{"compound": "NbWMo", "system": "(110) film, ~8 Å thick ({10-10} of the parent hexagonal lattice), outermost W replaced by Al", "method": "HSE06", "work function [eV]": 3.96}
{"compound": "trigonal MoCrC", "space_group": "No. 156", "method": "LDA", "density of states within about 0.2 eV of the Fermi level [states/eV per atom]": 0.640, "mean Fermi velocity [10⁵ m/s]": 4.341}